At the DFT-r2SCAN level, Mg3VS4 (Pm-3m) shows a calculated band gap of 1.87 eV.
At the the bands' velocities (r2SCAN, with PBEsol's spin-orbit correction) level, SrHf2N3 (P-3m1, #164) (spin-orbit: if heavy) shows an unscreened plasma frequency (r2SCAN, spin-orbit corrected where applicable) of 4.84 eV.
At the r2SCAN+rVV10 level, Ga3OCl5 (P21/c, #14) shows a mean atomic volume of 26.0 Å3/atom.
At the DFT-HSE06 level, Sr2InSbO6 (P21/c) shows a magnetization M of 0.00 Bohr magnetons per atom.